With PET-OMat-S (machine-learned potential), we obtain for Ru2Si4Ti3V (Amm2) (remark: doubtful: the cell and its end members may not have kept one structure) an energy of mixing from Ti2RuSi2 and V2RuSi2 in the P4/mbm structure of -2.449 meV/atom.